According to BLYP, the (010) surface of GeSiP2 (Cm) (6.9 Å film) has an electron affinity of 4.3 eV.
According to r2SCAN meta-GGA, an atomically thin sheet of 3R-MoS<sub>2</sub> (number of layers: 2) (remark: doubtful) has an electron affinity of 4.2 eV. When MoS2 (P63/mmc) is measured, the electron affinity is 4 eV.